Formula, Space group, System, Theory, Remark, Result
NiSi2, "Fm-3m, no. 225", "freestanding 0.31 nm thick membrane with (111) surface orientation, made, slab of 3 atomic layers cleaved to leave Si 0.78 Å above the underlying Ni plane on each face", PBEsol on rescaled r²SCAN geometries, not checked against measurements, formation energy per atom relative to the parent bulk crystal at 0 K 0.679 eV/atom; excess energy per unit nominal surface area at 0 K 1.30 J/m^2
α-cristobalite SiO2(101) with 4.9 Q3 silanols (single Si-OH) per nm², -, "reaction O-SiMe3* + InMe3 → O-InMe2* + SiMe4 (inhibitor's displacement; following O-H* + SiMe3(NMe2) → O-SiMe3* + HNMe2; the grafted Si is bonded to one O of the surface), 1.63 nm² supercell", HSE06-D3(BJ)//r²SCAN+rVV10, not checked against measurements, "ΔE_ads before reaction (negative if bound) -0.99 eV; energy of the separated products relative to the separated reactants -0.16 eV; reaction energy from separated reactants to adsorbed products, before desorption -0.71 eV; desorption energy of the gaseous product 0.55 eV"
ring opening of adsorbed cyclo[CCCHCHCCHCHCH] to CCHCHCHCCHCHC* on Rh(111), -, -, harmonic transition-state theory on r²SCAN+rVV10//rev-vdW-DF2, the same calculation in rev-vdW-DF2 missed its lab check on barriers; the slab's lower magnetic state isn't used, "decadic logarithm of the forward rate coefficient in s⁻¹ at 200 °C 3.2; decadic logarithm of the forward rate coefficient in s⁻¹ at 300 °C 4.9; decadic logarithm of the forward rate coefficient in s⁻¹ at 400 °C 6.2; log10(k_−1/s⁻¹), reverse step, T = 300 °C -1.6"
Al-doped brookite TiO2 (2 Al on Ti sites and 1 oxygen vacancy per 16 f.u.), -, "single quasi-random supercell, zero stress", PBEsol, the same calculation in r2SCAN+rVV10 missed its lab check; these methods wrongly put other TiO2 phases below rutile; the brookite cell's phonons weren't tested, E − E_rutile -25.8 meV per formula unit